{"formula": "Zn₄STe₃", "sg": "Cm, #8", "xc": "HSE06", "computed Eg [eV]": 1.5}
{"formula": "CoAl₂S₄", "sg": "I4₁/amd, #141", "case": "Hg substituting for Al (HgAl), substituted fraction x = 1/8", "xc": "PBEsol", "remark": "not the ground state; doubtful: the moment doesn't fit the electron count, so bands are partly filled on this k-mesh", "computed HOMO-LUMO gap [eV]": 0.000}
{"formula": "Pt₂Se₃Te", "sg": "P2/m, #10", "case": "two-dimensional crystal, layer count 2", "xc": "optB88-vdW", "computed Eg [eV]": 0.0}
{"formula": "zinc-blende ZnS", "case": "Ta substituting for Zn (TaZn), substituted fraction x = 1/27", "xc": "HSE06", "remark": "doubtful: the k-mesh, or the interpolation on it, may be too coarse", "computed widest band gap in the vicinity of the Fermi level [eV]": 1.641, "net spin magnetisation per cell [Bohr magnetons]": 3, "largest local magnetic moment (spin contribution) [Bohr magnetons]": 1.128, "experiment": "undoped ZnS (sphalerite, F-43m): band gap = 3.6 eV"}
{"formula": "LaRh₄Ge₂", "sg": "P4₂/mnm, #136", "case": "neutral vacancy on the La sublattice (VLa), 28 atoms per supercell, pure elements as reference", "xc": "r2SCAN", "formation enthalpy [eV]": 3.9}
{"formula": "ZrSn₃S₇Se", "sg": "P1, #1", "case": "neutral vacancy on the S sublattice (VS) (site 6 of 7), supercell of 24 atoms", "xc": "HSE06+D3(BJ)", "net spin magnetisation per cell [Bohr magnetons]": 0.000, "largest local magnetic moment (spin contribution) [Bohr magnetons]": 0.000}
{"formula": "BaPd6Ge4", "sg": "P-6m2", "case": "neutral Ge vacancy (10-fold site), 33-atom cell, from the pure elements", "xc": "optB88-vdW", "remark": "doubtful: it includes the strain energy of another functional's geometry", "formation enthalpy [eV]": 0.9}
{"formula": "Fe₅Co₄Ni", "sg": "P4/m, #83", "xc": "EAM (force field)", "single-crystal elastic constant C44 [GPa]": 124.0, "ν_VRH": 0.340, "polycrystalline longitudinal elastic wave velocity vl [km/s]": 5.569, "transverse acoustic velocity vT in polycrystalline form [km/s]": 2.741, "Debye characteristic temperature from elastic data [K]": 407.1}
{"formula": "Ag₄Cu₅", "sg": "P3m1, #156", "xc": "SevenNet-l3i5 (machine-learned potential)", "single-crystal elastic constant C44 [GPa]": 26.12, "ν_VRH": 0.377}
{"formula": "MoReS4", "sg": "Pc", "xc": "rev-vdW-DF2", "average volume per atom [Å3/atom]": 18}
{"formula": "Ti5W3C4", "sg": "R3m", "case": "V substituting for W (site 3 of 3), 1 in 12", "xc": "r2SCAN+D3(BJ)-ATM", "N(E) within ~0.4 eV of EF [states/eV per atom]": 0.660}
{"formula": "NaPt₃O₄", "sg": "Pm-3n, #223", "case": "Pd substituting for Pt (PdPt), substituted fraction x = 1/12", "xc": "PBEsol", "N(E) within ~0.4 eV of EF [states/eV per atom]": 0.281}
{"formula": "MgSc₂Pd₄Sn", "sg": "R-3m, #166", "case": "(11-20) facet, thickness t = 9.1 Å", "xc": "r2SCAN", "N(E) within ~0.2 eV of EF [states/eV per atom]": 0.469}
{"formula": "Ti₂VSi₂", "sg": "P4/mbm, #127", "case": "Ge substituting for Si (Ge_Si), substituted fraction x = 1/12", "xc": "MS-B86bl", "remark": "doubtful: it includes the strain energy of another functional's geometry", "substitutional energy [eV]": 0.2}
{"formula": "Zr₄IrGa", "sg": "P4/mcc, #124", "case": "neutral Zr-on-Ir antisite (ZrIr), 24 atoms per supercell, pure elements as reference", "xc": "PBEsol", "formation enthalpy [eV]": 2.9}
{"formula": "Y₂IrRh", "sg": "P4/mmm, #123", "xc": "PBEsol", "N(E) within ~0.4 eV of EF [states/eV per atom]": 0.429}
{"formula": "Hf5ZrC2N4", "sg": "P-3m1", "xc": "rev-vdW-DF2", "N(E) within ~0.4 eV of EF [states/eV per atom]": 0.257}
{"formula": "Co₂Pt", "sg": "C2/m, #12", "xc": "HSEsol", "N(E) within ~0.2 eV of EF [states/eV per atom]": 0.243, "DOS spin polarization near EF [%]": -23.88, "largest local magnetic moment (spin contribution) [Bohr magnetons]": 2.250}
{"formula": "Ga₄PAs₂Sb", "sg": "Pm, #6", "case": "neutral vacancy on the Ga sublattice (VGa) (next to 3 As and 1 Sb), supercell of 32 atoms", "xc": "r2SCAN", "average outward breathing displacement of the defect's nearest neighbours [angstrom]": -0.289, "max. displacement of host atoms [angstrom]": 0.773}
{"formula": "ScHf4N4", "sg": "I4/m", "xc": "HSEsol", "N(E) within ~0.4 eV of EF [states/eV per atom]": 0.282}
{"formula": "CrPd₂O₆", "sg": "C2/m, #12", "xc": "rVV10", "remark": "without LO-TO splitting", "maximum zone-center phonon frequency (no LO-TO splitting) [cm⁻¹]": 568}
{"formula": "Y2Sc5N7", "sg": "Immm", "xc": "r2SCAN", "computed widest band gap in the vicinity of the Fermi level [eV]": 0.387, "computed HOMO-LUMO gap [eV]": 0.387}
{"formula": "Co₇Ni₂", "sg": "P-31m, #162", "case": "(10-10) facet, thickness t = 11.0 Å", "xc": "PBEsol", "net magnetization [μB/atom]": 1.4}
{"formula": "Mg₄La₃", "sg": "I4/mmm, #139", "case": "(001) facet, thickness t = 16.5 Å", "xc": "r2SCAN", "N(E) within ~0.2 eV of EF [states/eV per atom]": 1.149}